First-principles data

CsCl-type RuAl Σ3 (112)[1-10] symmetric tilt boundary with P replacing Al, 2.29 solute atoms per nm²
functional: r2SCAN meta-GGA
remark: the solute's site lies off the boundary plane
shortest phosphorus-ruthenium distance: 2.37 Å
shortest phosphorus-aluminum distance: 2.75 Å
Bader charge qB of the P impurity: -0.39 e
expansion normal to the boundary relative to the clean boundary: -0.02 Å